First-principles data

Compound; Symmetry; Case; Theory; Result
SnPbMg2Li4; R-3m, no. 166; uniaxial strain ∥ [0001]: +1.5%; DFT (r2SCAN); average volume per atom 19.2 Å3/atom
AgGaCl4; C2/m; -; PBE+D3(BJ); effective mass of electrons 0.49 mₑ
Ga11Ni6La5; Cmmm, no. 65; -; DFT-PBE; total magnetic moment per atom 0.00 μB per atom
SnPbGeTe4; -; two-dimensional (2D) nanosheet; DFT-PBE; mean density of states in a window of roughly ±0.2 eV centred on E_F 0.522 states/eV per atom